crystal	symmetry	case	functional	remark	result	measured
tetragonal NbRu	-	-	DFT-r2SCAN	-	largest local moment 0.37 μ_B; saturation magnetic polarisation J_s 0.15 T; magnitude of the spin polarisation P at the Fermi energy 34 %; E(lowest non-FM order) − E(FM) 6 meV per magnetic atom	-
MgCuIn	F-43m	(211) surface	r²SCAN+rVV10	-	surface energy per unit area 1.07 J/m²	-
TlIn₇Sb₂₄S₄₈	Cm, #8	-	HSE06+D3	-	computed electronic band gap E_g with SOC included 1.86 eV; volumetric mass density 4.66 g/cm^3; formation energy with respect to competing phases 121 meV per atom	-
Sc₃Ge₆N₁₁	P4bm, #100	-	r²SCAN+rVV10	-	computed band gap E_g 2.72 eV	-
CsCuO2	Cmcm	-	DFT-HSE06	-	computed band gap E_g 3.07 eV	-
TbTaO4	C2/c	-	DFT-r2SCAN	-	modulus of rigidity (G) 78 GPa; modulus of elasticity in tension 202 GPa	-
Al₂CS	I4̄2d, #122	Pd dopant on an Al site	r²SCAN, against HSE06's band edges	-	position of the defect's donor level below E_CBM 0.67 eV; trap depth of the deepest defect level, relative to the nearest band edge 0.67 eV; defect-related photoluminescence (PL) peak energy 1.38 eV; defect capture barrier E_b (classical) 0.98 eV	-
Y₃Zr₄N₈	C2/m, #12	-	DFT-r2SCAN	-	modulus of rigidity (G) 140 GPa; modulus of elasticity in tension 339 GPa	-
ilmenite-type MgSnO3	R-3	-	DFT-r2SCAN	-	modulus of rigidity (G) 85 GPa; modulus of elasticity in tension 216 GPa	-
Hf2MoC3	P-3m1	interstitial H	DFT-r2SCAN	-	total magnetic moment of the cell with one extra H atom relative to the pristine cell 0.00 μ_B	-
CuBe₂GaSe₄	I4̄, #82	elements: metals	r²SCAN+rVV10	-	formation energy of the most stable exchange antisite pair 0.33 eV	-
SbTe	P3̄m1, #164	-	r²SCAN+rVV10	-	elongation of the Wulff shape 1; flatness of the Wulff construction 2.32; percentage of total facet area from the dominant form in the equilibrium morphology 53 %; area-averaged γ of the equilibrium crystal shape (ECS) 0.29 J/m²; E_form (5 nm NP) -0.018 eV/atom	-
Th₃SiBi₂(010) slab	Fddd, #70	-	DFT-r2SCAN	on (010), N next to Th, H to Si and Th	energy barrier for NH₃ dissociation from the molecularly adsorbed state (r²SCAN) 0.98 eV; transition-state energy E_TS for dissociative adsorption of NH₃ (r²SCAN) -0.1 eV	-
CsNdO₂	P6₃/mmc, #194	-	HSEsol	4f moments left out	net spin moment 0.00 Bohr magnetons per atom	-
Sr₆Nb₇O₂₁	R3̄, #148	-	DFT-r2SCAN	-	ΔE_f -3.12 eV/atom	-
Nb₂CP MAX phase	-	-	DFT-r2SCAN	-	volumetric mass density 6.96 g/cm^3; formation energy with respect to competing phases 11 meV per atom; E_coh per atom 6.85 eV/atom; density of states at the Fermi level 0.33 per eV per atom	density = 7.09 g/cm³ (theoretical density from lattice parameters)
Lu₂₄Cu₂₃InO₇₂	P1̄, #2	-	r²SCAN+U	-	volumetric mass density 8.77 g/cm^3; formation energy with respect to competing phases 80 meV per atom	-
Cu8Ga7ZrO16	P1	-	DFT-r2SCAN	-	ΔE_f -1.43 eV/atom	-
Cr3Si4	I4/mmm	-	DFT-r2SCAN	-	ΔE_f -0.19 eV/atom	-
BiAuMo₂O₈	C2/m, #12	-	r²SCAN+rVV10	-	energy separation to the next conduction band at the CBM 0.20 eV; smallest separation ΔE_min to the next band for near-edge hole states 0.08 eV; smallest principal effective mass of holes 1.26 m0; hole effective mass in the heaviest direction 7.52 m0; abs(E_v↑ − E_v↓) 0.00 eV; energy separation to the next band at the valence band maximum 0.12 eV	-
CsPt₂Se₃	R3̄m, #166	-	DFT-r2SCAN	-	r2SCAN-calculated ε_inf 8.37	-
Li₆Hg₂O	Fm3̄m, #225	-	DFT-r2SCAN	-	volumetric mass density 5.43 g/cm^3; formation energy with respect to competing phases 55 meV per atom; E_coh per atom 2.29 eV/atom; density of states at the Fermi level 0.28 per eV per atom	-
Ti6HgBi	Pm-3	(100) surface	DFT-r2SCAN	-	surface energy per unit area 1.55 J/m²	-
In31OsTe16S32	Cm	(20-1) surface	r²SCAN+rVV10	-	surface energy per unit area 0.57 J/m²	-